Computed values

| formula | case | theory | remark | Bader charge of Y (ground state) [e] | Bader charge of Y (with the core hole, counting its charge) [e] | range of the initial-state Y 3d5/2 shifts over the like atoms (highest less lowest) [eV] |
|---|---|---|---|---|---|---|
| F-terminated bixbyite Y2O3(111) (9.3 F nm⁻²) | surface Y atom (bonded to 4 O and 3 F; 1.3 Å below the surface's top heavy atom; one of 8 alike) | r2SCAN on r2SCAN+rVV10 geometries | one of several forms of this termination | 2.25 | 2.58 | 0.44 |